formula, symmetry, system, theory, remark, calculated bandgap [eV]
tetragonal Rb2CdGeSe4, "I-4, #82", "+1.5% shear, axes [100] and [001]", r2SCAN0, -, 3.39
triclinic C34H30N4S2, "P-1, #2", 2 GPa, HSE06+D3(BJ), "doubtful: the step to a band edge, which was taken from another method's bands, may not hold here", 0.38
hexagonal Sc3Co2Al4, "P-6, #174", alternating spin-up and spin-down (0001) planes, TPSS, -, 0.00
triclinic C7H8O2S, "P-1, #2", -, DFT-PBEsol, -, 2.69